DFT results

r2SCAN + transition-state theory gives H interstitial in an amorphous In-W mixed oxide (In:W = 5:1 by moles of metal) (mean over samples) (remark: a learned potential made the glass; the activation energy is too high, to judge by measurements on In-Ga-Zn oxides) a log10 of the defect's diffusivity in cm²/s (at 100 °C, Fermi level at the conduction band minimum, with trapping at charge -1) of -18.5, a log10 of the defect's diffusivity in cm²/s (at 200 °C, Fermi level at the conduction band minimum, with trapping at charge -1) of -14.9, a log10 of the defect's diffusivity in cm²/s (at 300 °C, Fermi level at the conduction band minimum, with trapping at charge -1) of -12.5 and a log10 of the defect's diffusivity in cm²/s (at 400 °C, Fermi level at the conduction band minimum, with trapping at charge -1) of -10.9.

harmonic transition-state theory on optB88-vdW//rev-vdW-DF2 gives the elementary step SiI* → I* + Si* over the Si-terminated (210) surface of HfSi (cell axes b < c < a) (remark: the same calculation in rev-vdW-DF2 missed its lab check on barriers) a log10 of the forward rate constant in s⁻¹ (200 °C) of 11.2, a log10 of the forward rate constant in s⁻¹ (300 °C) of 11.4, a log10 of the forward rate constant in s⁻¹ (400 °C) of 11.5 and a log10 of the backward rate constant in s⁻¹ (300 °C, per site at unit coverages) of 8.3.

RPBE//rev-vdW-DF2 gives decomposition of RuO4* to RuO3* + O* on Ru/Si-terminated RuSi(110) in the CsCl structure type, preloaded with 14.4 Si/nm² (0.97 nm² cell) (remark: the surface itself rearranges; the layer rearranges into a higher form than its reference, and a lower one may exist; it may split as it lands; the barrier may be far too high, as the top wasn't joined to the reactant; no saddle, as the path falls straight to the products; further bonds break past the saddle) an energy of the proposed path's top above the adsorbed reactant of 0.46 eV.

rev-vdW-DF2 predicts that Ti(N(CH3)2)2Cl2 adsorbed on Si-terminated C54-TiSi2(111) precovered with 8.8 Cl per nm² (1.36 nm² cell) (remark: the surface itself rearranges; the layer rearranges into a lower form than its reference; the search may have missed a lower arrangement of the layer; may include a further rebuilding of the surface) has a longest Ti-N bond length within the adsorbate of 1.88 Å, a longest C-N bond length within the adsorbate of 1.46 Å and a longest Ti-Cl bond length within the adsorbate of 2.27 Å.

RPBE//rev-vdW-DF2 predicts that atomic I adsorbed on Ru(0001) precovered with 1.3 dmpd per nm² (1.59 nm² cell, dmpd: 2,4-dimethylpentadienyl) (remark: the same calculation in rev-vdW-DF2 missed its lab check on clean surfaces) has an adsorption energy (negative if bound) of -2.91 eV.

RPBE on r2SCAN geometries gives Re interstitial in a-Ir45Ta55 (relaxed from the largest voids, mean over sites) (remark: the same calculation in r2SCAN missed its lab check; a learned potential made the glass; single hops understate the barrier to diffusion) a barrier of the easiest single hop of 1.49 eV.

rev-vdW-DF2 gives gaseous HgC10H20N2S4, the monomer of Hg2(S2CNEt2)4 (from the crystal with space group P21/c, 2 formula units per primitive cell) a dipole moment of 0.04 D.

DFT-HSE06 predicts that the Na_Sr–Na_Sr complex in tetragonal SrTiO3 (charge -1, spin 1/2, about C1 symmetry, nucleus: Na with 11 O at 2.60 to 2.97 Å, part of the defect, 6.19 Å from the atom with the most spin) (remark: this charge is never the stable one; some of the distortion may be the host's own) has a quadrupole coupling eQVzz/h of ²³Na of 0.43 MHz and a net spin on the atom (in its Voronoi cell) of 0.000 electrons.

r2SCAN ΔSCF on r2SCAN+rVV10 geometries predicts that a surface O atom (bonded to H and Si, and to B of the adsorbate; donating an H bond to O; 0.1 Å below the adsorbate-free surface's top heavy atom) beside intact adsorbed BCl3 on SiO2(10-10) (α-quartz) hydroxylated with 7.6 vicinal silanols per nm² (coverage 0.76 per nm²) (remark: its lab check passed, but had no case like this) has a core-level O 1s binding energy (from the vacuum level of the adsorbate-free surface, calibrated to one measured line) of 539.67 eV, a core-level O 1s binding-energy shift (relative to the substrate's own line) of 1.55 eV, an initial-state part of the O 1s shift (relative to the substrate's own line) of 1.56 eV and a final-state (screening) part of the O 1s shift (relative to the substrate's own line) of -0.01 eV.

DFT-r2SCAN predicts that an additional O atom in a-Cu50Zr50 (in one cell, at the most stable site, with nearby atoms Zr 2.19, Zr 2.23, Zr 2.27, Zr 2.30, Zr 2.41, Zr 2.46 Å away) (remark: a learned potential made the glass) has a Bader charge of O of -1.48 e, a rough partial volume of O of -0.2 Å³, a change in the cell's magnetic moment on adding O of 0.09 μB and a largest displacement of a host atom (one of Zr) of 0.31 Å.

ωB97X-D3(BJ) gives the gas-phase conversion of In(CH3)2(NH2) to In(CH3)(NH2)2 via protonolysis by NH3 with release of CH4 a In-C distance (reacting bond in the first reactant) of 2.14 Å, a In-C Mayer bond order (reacting bond in the first reactant) of 1.05, a Hirshfeld charge on the In in the first reactant of 0.61 e, a H-N distance (reacting bond in the second reactant) of 1.01 Å and a H-N Mayer bond order (reacting bond in the second reactant) of 1.00.

DFT-r2SCAN gives an O atom (bonded to 3 Ga at 1.82 to 1.94 Å) in Ga2O3 in the amorphous phase (defect-free, quenched sample 7) (remark: such values missed their lab check; a learned potential made the glass) a quadrupole coupling C_Q of ¹⁷O of 5.27 MHz and a field-gradient asymmetry η of 0.33.

rev-vdW-DF2 predicts that CH3O/Rh(100) (1.16 nm² cell) has a mean formation energy per adsorbate (0.9 per nm², against CH4(g), H2O(g) and H2(g)) of 0.66 eV, a mean formation energy per adsorbate (2.6 per nm², against CH4(g), H2O(g) and H2(g)) of 0.68 eV, a mean formation energy per adsorbate (4.3 per nm², against CH4(g), H2O(g) and H2(g)) of 0.69 eV, a mean formation energy per adsorbate (6.0 per nm², against CH4(g), H2O(g) and H2(g)) of 0.70 eV, a mean formation energy per adsorbate (6.9 per nm², against CH4(g), H2O(g) and H2(g)) of 0.70 eV and a mean formation energy per adsorbate (7.7 per nm², against CH4(g), H2O(g) and H2(g)) of 0.80 eV.

DFT (LDA) predicts that the perovskite polymorph of GdScO3 ((110) film at -2% biaxial strain, space group Pnma, pseudocubic axes a ≤ b, single domain at 0 K and fixed strain) (remark: not checked against measurements) has a lowest principal static permittivity of 21.7, a middle principal static permittivity of 24.8 and a highest principal static permittivity of 25.9.

DD-PBE0 on HSE06 geometries gives the Sc_Si–O_C complex in 4H-SiC (4H polytype, charge 0, spin 1/2, on the hexagonal site of C and the quasi-cubic site of Si, about C1 symmetry, nucleus: Si with 4 C at 1.87 to 1.89 Å, 2.93 Å from the atom with the most spin) (remark: the isotropic part lacks core polarization) an isotropic ²⁹Si hyperfine coupling a of -33.3 MHz and an axial ²⁹Si hyperfine coupling b (A∥ = a + 2b) of -2.85 MHz.

r2SCAN+rVV10 predicts that the reaction In(CH3)2* → InCH3* + CH3* (decomposition of an adsorbed fragment; the group's CH3 moves to a surface In atom that is three or more bonds from its site, and its In atom bonds to a surface N atom that is two bonds from its site) at two bonded surface atoms (In-H and N-In(CH3)2) on InN (10-10) surface, otherwise clean (1.61 nm² cell) (remark: the surface rearranged as it relaxed) has a zero-point correction to the activation barrier (from the start of the path) of 0.00 eV.

r2SCAN+rVV10 gives the reaction NH2* → NH* + H* (decomposition of an adsorbed fragment; the group's H moves to a surface C atom that is two bonds from its site) at two neighbouring top atoms (C-NH2 and bare C) on otherwise H-covered diamond(111) (0.88 nm² cell) a change in the cell's outward dipole (at the transition state, from the surface before the step) of -0.10 e Å and a change in the cell's outward dipole (with the products adsorbed, from the surface before the step) of -0.05 e Å.

rev-vdW-DF2 gives atomic N on the stepped Ir(211) surface (the most weakly bound atom of an adsorbed layer of 9.6 N atoms/nm² (7 per cell), with the others left on the surface, most stable site) (remark: metastable, as a structure with two adatoms bonded lies lower) a height of N above the clean surface's top atoms of 0.23 Å, a distance from N to the nearest Ir of 1.96 Å, a distance from N to the nearest other N of the layer of 2.75 Å and a Bader charge of N of -0.62 e.

DFT-r2SCAN predicts that Ga interstitial in a-Cu50Zr50 (relaxed from the largest voids, mean over sites) (remark: not checked against measurements; a learned potential made the glass) has a solution energy (against bulk Ga) of -0.68 eV.

r2SCAN molecular dynamics predicts that one impact of a neutral 15 eV He atom on clean W(100) surface (incident along the normal, on a line that passes 1.18 Å from W at the top and 1.37 Å from W 1.5 Å below the top, slab at 0 K, depths below the host's highest atom, negative above it) (remark: one trajectory, not a mean) has a distance from the projectile to its nearest atom (at 614.8 fs) of 1.92 Å.

DFT-r2SCAN predicts that an O atom (bonded to 1 In, 1 Ga and 2 Zn; 2.74 Å from the defect) at two interstitial H from a split H2 (charge 0; as one H on metal and a hydroxyl; the metals nearest to either H are Zn at 1.6 Å, Ga at 2.4 Å, Zn at 2.5 Å, Ga at 2.6 Å and Zn at 2.7 Å) in low-density amorphous InGaZnO4 (5.53 g/cm³) (remark: not checked against measurements; a learned potential made the glass; with the core hole its sign may differ) has an initial-state O 1s binding-energy shift (relative to its element's mean in the defect-free film) of 0.11 eV and an initial-state O 1s binding-energy shift (relative to the same atom without the defect) of 0.06 eV.

LAK on r2SCAN geometries gives a Ga atom (bonded to 4 O; 2.84 Å from the defect) at interstitial H (charge -1; as H on metal; nearest metals Ga at 1.5 Å, In at 2.5 Å, Ga at 2.8 Å, Ga at 2.9 Å and Ga at 3.2 Å) in non-crystalline In-Ga oxide of metal composition In:Ga = 1:5 (remark: such values missed their lab check; a learned potential made the glass; usually not the lowest form at this charge) a quadrupole coupling C_Q of ⁷¹Ga of 17.4 MHz.

DFT-r2SCAN predicts that a Ga atom (bonded to 5 O; 3.72 Å from the defect) at an O vacancy holding two H (charge +2; as one H on metal and a hydroxyl; the missing O was bonded to 2 In and 2 Ga; nearest metals Ga at 2.0 Å, In at 2.3 Å, Ga at 2.3 Å, In at 3.0 Å and In at 3.3 Å) in non-crystalline In-Ga oxide of metal composition In:Ga = 1:1 (remark: such values missed their lab check; a learned potential made the glass; the sign means little, as η is near 1) has a quadrupole coupling C_Q of ⁷¹Ga of -6.6 MHz and a field-gradient asymmetry η of 0.91.

DD-r2SCAN gives Sc on Hf's site next to W on Hf's site in monoclinic HfO2 in P21/c (in its lowest form at each charge) (remark: not checked against measurements) a transition level above valence band (0/-1) of 4.06 eV, a pressure coefficient of the transition level's height above the valence band (0/-1) of 20 meV/GPa and a pressure coefficient of the transition level's depth below the conduction band (0/-1) of -13 meV/GPa.

PBE0-D3(BJ)/SMD//B3LYP-D4 predicts that the acid-assisted hydrolytic rupture of the Si–F bond in Si(SiH3)3–F (a cluster mimicking halogen-etched silicon) by the H3O⁺ ion in aqueous media (4 further explicit waters, etchant at 1 mol/L, associative path) (remark: this method missed its lab check; probably too high, as the hydronium must stay beside the bond) has a Gibbs energy of the reactant complex relative to the separated reactants (25 °C) of 29.4 kJ/mol, a Gibbs energy of the intermediate relative to the separated reactants (adduct, 25 °C) of 72.3 kJ/mol and a Gibbs energy of the product complex relative to the separated reactants (25 °C) of 36.3 kJ/mol.

PBEsol ΔSCF on HSE06 geometries predicts that a Hf atom (bonded to 6 O at 2.00 to 2.25 Å; 2.6 Å from the defect's centre; 0.1 Å into the amorphous HfO2 from the interface) at an O vacancy (charge +2; 2.0 Å into the amorphous HfO2 from the interface) in a stack of amorphous InGa3Zn2O8 capped with amorphous HfO2 (remark: atoms' shifts narrowly missed their lab check; one small model of the interface; the frozen core made Hf's shifts 21% too large in test molecules) has a core-level Hf 4f binding-energy shift (relative to the same atom without the defect) of 0.66 eV, an initial-state part of the Hf 4f shift (relative to the same atom without the defect) of 0.71 eV and a final-state (screening) part of the Hf 4f shift (relative to the same atom without the defect) of -0.05 eV.

PBEsol on HSE06 geometries gives the Zn_Ga–Ca_Ga complex in gallium nitride GaN (charge -1, spin 1/2, about Cs symmetry, nucleus: Zn with 4 N at 2.00 to 2.03 Å, part of the defect, 2.03 Å from the atom with the most spin) (remark: the isotropic part lacks core polarization) an isotropic ⁶⁷Zn hyperfine coupling a of -18.2 MHz and an axial ⁶⁷Zn hyperfine coupling b (A∥ = a + 2b) of 3.51 MHz.

DFT-r2SCAN predicts that SnO2 (space group P42/mnm) with 2.08% of the Sn atoms replaced by P (5.7×10²⁰ cm⁻³) (periodic array of neutral dopants, at the undoped r2SCAN lattice, no spin-orbit coupling) (remark: not checked against measurements) has a Fermi level above the conduction band edge of 0.908 eV.

DD-PBE0 on HSE06 geometries predicts that the Pt_Si–Ga_Si complex in Si (charge 0, spin 1/2, about Cs symmetry, nucleus: Ga with 3 Si at 2.39 to 2.41 Å and 1 Pt at 2.50 Å, part of the defect, 2.5 Å from the atom with the most spin) (remark: the isotropic part lacks core polarization) has an isotropic ⁶⁹Ga hyperfine coupling a of -34.4 MHz and an axial ⁶⁹Ga hyperfine coupling b (A∥ = a + 2b) of 3.65 MHz.

DFT-HSE06 predicts that In on P's site in zinc-blende InP in F-43m (net spin 1 μB at charge -1 and 0 μB at charge -2) (remark: such values missed their lab check) has an emission width at 0 K (hole capture at charge -2) of 0.14 eV.

PBEsol ΔSCF on r2SCAN geometries predicts that the Ti_In–N_O complex in bixbyite In2O3 (charge +2, on the In site with 6 O at 2.13 to 2.23 Å, atom: N with 1 O at 1.51 Å, 1 Ti at 1.93 Å and 2 In at 2.36 Å, part of the defect) (remark: such values missed their lab check) has a core-level N 1s binding-energy shift (relative to N on O's site at charge -1) of 3.36 eV.

DFT-r2SCAN predicts that vacancy-mediated Cd diffusion in AuAl2 intermetallic in Fm-3m (on Al's site, paired with a vacancy of Al, rich limits set by the pure elements or spontaneous vacancies, ignoring other compounds) (remark: this method missed its lab check; diffusion in real samples may be far faster) has an activation energy of diffusion with equilibrium vacancies (Au-rich) of 2.17 eV and an activation energy of diffusion with equilibrium vacancies (Al-rich) of 2.89 eV.